## bare molybdenum(110), reaction C7H15F3NSi* → CH2* + C6H13F3NSi* at a full inhibitor layer of (dimethylamino)dimethyl(3,3,3-trifluoropropyl)silane (bound by SiMe2(C2H4CF3)(NMe2) → SiC7H15NF3* + ½ H2; 2.0 per nm²), 1.54 nm² surface unit cell
transition-state theory on optB88-vdW//r2SCAN+rVV10 results
remark: r2SCAN+rVV10 missed its lab check on layers' densities and losses; the reference surface relaxed to a lower form; with estimated vibrations
Arrhenius activation energy for the forward reaction (250 °C): 0.38 eV
log10 of the forward rate coefficient in s⁻¹ at 250 °C: 9.4
lg(r$_{f}$ / s⁻¹) per site, reverse reaction excluded, T = 250 °C: 9.4

## a-SiO$_{2}$ with a surface OH coverage of 4.1 per nm², reaction O-H* + HfCp(NMe2)3 → O-Hf(C5H5)(NMe2)2* + HNMe2 (HfCp(NMe2)3 = (cyclopentadienyl)tris(dimethylamido)hafnium) at a full inhibitor layer of (dimethylamino)dimethyl(octyl)silane (bound by SiMe2(nOct)(NMe2) + H* → SiC10H23* + C2H7N; 2.8 per nm²), less one molecule per cell,, surface cell area 1.45 nm², p = 10 Pa
transition-state theory on r2SCAN+rVV10 results
remark: not checked against measurements; an unconfirmed saddle; one patch of a glass that a learned potential made; the reference layer relaxed to a lower form; the separated products may be too high; the slab has a lower form; with estimated vibrations
common logarithm of the net per-site reaction rate in s⁻¹ at 150 °C, competition from other reactions ignored: -7.5
common logarithm of the net per-site reaction rate in s⁻¹ at 250 °C, competition from other reactions ignored: -7.2
common logarithm of the net per-site reaction rate in s⁻¹ at 350 °C, competition from other reactions ignored: -7.0

## wurtzite CoO(0001) with 5.7 bridging OH per nm² (a model of native cobalt oxide), reaction MoCl5 → MoCl4* + Cl* at a full inhibitor layer of butylphosphonic acid (bound by BuPO3H2 → PC4H10O3* + H*; 2.8 per nm²), less one molecule per cell,, surface cell area 1.40 nm², p = 10 Pa
transition-state theory on HSE06-D3(BJ)//r2SCAN+rVV10 results
remark: not checked against measurements; a surface atom is drawn up, over an unknown barrier; from a constrained structure, not a true saddle; in the adsorbed product the ligand only bridges to the surface; its electronic state is in doubt; the product can fall back, so it assumes a further step that takes 1 s; with estimated vibrations
common logarithm of the net per-site reaction rate in s⁻¹ at 250 °C, competition from other reactions ignored: 4.1
common logarithm of the net per-site reaction rate in s⁻¹ at 400 °C, competition from other reactions ignored: 4.1
common logarithm of the net per-site reaction rate in s⁻¹ at 550 °C, competition from other reactions ignored: 3.8

## bare TiN(100), reaction RuO4 → RuO3* + O* at a full inhibitor layer of methanesulfonic acid (bound by MeSO3H → CH3SO3* + ½ H2; 5.6 per nm²), 1.78 nm² cell
r2SCAN+rVV10 results
remark: not checked against measurements; from a constrained structure, not a true saddle; its electronic state is in doubt; the adsorbed precursor is ionized, so this holds only at about one per cell
reaction barrier from the adsorbed state: 4.01 eV